Computed values

## hydroxyl-covered monoclinic HfO<sub>2</sub>(-111) with OH densities of 2.3 nm⁻² (terminal) and 2.3 nm⁻² (bridging), C atom (in C9H21O3Ti; bonded to 3 H and C; one of 6 alike) of the adsorbed product of the step O-H* + Ti(OiPr)4 → O-Ti(OiPr)3* + iPrOH, adsorption density 0.76 nm⁻²
r2SCAN ΔSCF on r2SCAN+rVV10 geometries results
remark: not checked against measurements; the product may have lower forms
core-level C 1s binding-energy shift (relative to C bonded to 3 H and C in gaseous Ti(OiPr)4): -0.34 eV
initial-state part of the C 1s shift (relative to C bonded to 3 H and C in gaseous Ti(OiPr)4): 0.57 eV

## (101) surface of α-cristobalite SiO<sub>2</sub> with a single-silanol density of 4.9 nm⁻², C atom (in C5H12CuNO; bonded to 3 H and C) of the adsorbed product of the step O-H* + Cu(dmap)2 → O-Cu(dmap)* + Hdmap (dmap = 1-dimethylamino-2-propoxo), adsorption density 0.61 nm⁻²
PBEsol ΔSCF on r2SCAN+rVV10 geometries results
remark: not checked against measurements; the product may have lower forms
E<sub>B</sub>(C 1s) − E<sub>B</sub>(C 1s of C bonded to 4 H in gas-phase CH<sub>4</sub>): 0.09 eV